Simulation summary

a (0001)-oriented CdI2-type titanium ditelluride surface was studied in r2SCAN meta-GGA, where its energy of hydrogen adsorption with the regularized-restored SCAN (r²SCAN) functional equals 0.85 eV.

Within r2SCAN meta-GGA, a (11-20)-oriented TiVO3 surface (No. 161) is found to have an energy of hydrogen adsorption with the regularized-restored SCAN (r²SCAN) functional of -0.70 eV, an energy of nitrogen adsorption with the regularized-restored SCAN (r²SCAN) functional of -0.69 eV and a r²SCAN adsorption energy difference ΔE_H* − ΔE_N* of -0.006 eV.

The (11-21) surface of Mn3N (P6322) was studied in r2SCAN meta-GGA, where its energy of hydrogen adsorption with the regularized-restored SCAN (r²SCAN) functional equals -0.74 eV, its energy of nitrogen adsorption with the regularized-restored SCAN (r²SCAN) functional equals -1.72 eV and its r²SCAN adsorption energy difference ΔE_H* − ΔE_N* equals 0.98 eV.

Within r2SCAN meta-GGA, a (111)-oriented NbMnCo4 surface (No. 216) (slab: large) is found to have an energy of hydrogen adsorption with the regularized-restored SCAN (r²SCAN) functional of -0.84 eV, a *OH adsorption energy ΔE from r2SCAN of -1.43 eV and an E_ads(H) − E_ads(OH) (r²SCAN) of 0.59 eV.